We ran HSE on TiVO4 [Imm2] and found that its computed band gap is 1.09 eV.